First-principles data

| formula | system | method | remark | molecular desorption activation energy from the local Arrhenius slope at 250 °C [eV] | 150 °C rate constant for desorption as the intact molecule, as log10(k/s⁻¹) | 250 °C rate constant for desorption as the intact molecule, as log10(k/s⁻¹) | 350 °C rate constant for desorption as the intact molecule, as log10(k/s⁻¹) | 450 °C rate constant for desorption as the intact molecule, as log10(k/s⁻¹) |
|---|---|---|---|---|---|---|---|---|
| a-HfO2 with 6.7 F/nm² | MoCl5 adsorbed, 1.19 nm² cell | transition-state theory on rev-vdW-DF2//r2SCAN+rVV10 | not checked against measurements; one patch of a glass that a learned potential made; the slab has a lower form | 1.23 | 3.2 | 6.0 | 7.9 | 9.2 |